Calculated properties

UNi5Si3 (uranium nickel silicide) in P4/mmm by hybrid DFT (HSE06) -> DOS within ~0.2 eV of EF 0.366 states/eV per atom, spin polarization P close to the Fermi level 0.80 %, largest local magnetic moment (spin contribution) 1.982 μ_B